Formula; Symmetry; Case; Method; Energy relative to the unstrained cell [meV/atom]; Uniaxial stress, positive in tension [GPa]
ordered Zr0.5Ti0.5Te2; P2/m; -2% uniaxial strain along [001]; optB88-vdW; 2.712; -1.475